Computed values

Crystal; Space group; System; Method; Result
hexagonal P2RuSc6; #189; 99Ru nuclear gamma resonance (NGR) spectrum; r2SCAN; "Ru isomer shift relative to Ru metal 0.32 mm/s; Ru Mössbauer quadrupole coupling constant e²qQ 0.70 mm/s; EFG tensor eigenvalue V_zz for Ru 9.03 ×10²¹ V/m²; quadrupole asymmetry parameter for ruthenium 0.00"
rhombohedral ordered Cd0.8Zn0.2S; #160; -; GW (G0W0 from r2SCAN); "theoretical minimum direct energy gap 2.43 eV; QP weight at the VBM 0.77; QP renormalization factor Z_CBM 0.80; theoretical E_g (with SOC) 2.42 eV; theoretical smallest direct gap including spin–orbit coupling (SOC) 2.42 eV"
tetragonal Au4BiInSn2; #139; -; HSE06; theoretical E_gap 0.00 eV
orthorhombic AlTa2Zn; #38; -; r2SCAN; "average Bader charge of Ta 0.33 e; average Bader charge of Zn -1.01 e; average Bader charge of Al 0.36 e"
tetragonal Co2NiPt; #119; -; r2SCAN; "CIELAB lightness L* 84; CIELAB a* 0.00; b* value -1; CIELAB chroma 1"
monoclinic C40H26Br2; #5; -; r2SCAN; r2SCAN band gap before spin-orbit correction 2.46 eV
tetragonal HfMnRuTa; #99; -; r2SCAN; "Mn NQCC (absolute value) 7.98 MHz; position of the highest-frequency peak in the manganese NQR spectrum 2.39 MHz; EFG tensor eigenvalue V_zz for Ru -0.58 ×10²¹ V/m²; quadrupole asymmetry parameter for ruthenium 0.00; Ru NQCC (absolute value) 6.50 MHz; position of the highest-frequency peak in the ruthenium NQR spectrum 1.95 MHz"
rhombohedral AlCo8Fe4Si3; #166; -; r2SCAN; "ω_p 5.56 eV; rms electron group velocity at E_F 9.35 ×10⁵ m/s; figure of merit ρ_0λ 15.1 ×10⁻¹⁶ Ω m²; minimum plasma frequency 5.01 eV; highest plasma frequency ω_p in any direction 5.82 eV; product of resistivity and electron mean free path along the most favourable axis 13.7 ×10⁻¹⁶ Ω m²"
monoclinic C11H16N2O4S; #4; -; r2SCAN+rVV10 shifted to the HSE06 gap; "direct absorption edge (α = 1 μm⁻¹) 3.67 eV; theoretical blueshift of the absorption onset from the bandgap 0.02 eV; direct absorption edge (α = 10 μm⁻¹) 4.38 eV; α_dir(589 nm) 0.00 per μm; maximum theoretical PV efficiency for a 0.5-micrometer-thick absorber (direct absorption only) 0.5 %"
trigonal S3ScSr2; #164; -; r2SCAN; "absorptive part of the interband relative permittivity at 0.5 eV 0.05; absorptive part of the interband relative permittivity at 0.75 eV 0.43; absorptive part of the interband relative permittivity at 1 eV 11; absorptive part of the interband relative permittivity at 1.25 eV 9.3; absorptive part of the interband relative permittivity at 1.5 eV 3.6; absorptive part of the interband relative permittivity at 2 eV 0.80"
trigonal CrH8Mg2Pu; #164; -; HSE06; theoretical energy gap for one spin direction 2.86 eV
orthorhombic Ba3Ga9Zn2; #71; -; r2SCAN; "average Bader charge of Ba 1.15 e; average Bader charge of Zn -0.10 e; average Bader charge of Ga -0.36 e"
Zr5Ni; Cm; -; r2SCAN; "absorptive part of the interband relative permittivity at 3 eV 17; absorptive part of the interband relative permittivity at 5 eV 8.3"
CaNi3As2; C2/m; -; r2SCAN; "R(450 nm) 41 %; R(550 nm) 46 %; R(633 nm) 49 %; R(650 nm) 49 %"
orthorhombic LiO3Pu; #62; -; r2SCAN+U; formation enthalpy -2.75 eV atom⁻¹
monoclinic Au3C3Ta4V2; #15; -; r2SCAN; "number of 2p electrons per carbon atom in filled states 3.3; centre of gravity of the occupied C 2p states with respect to the Fermi energy -4.92 eV"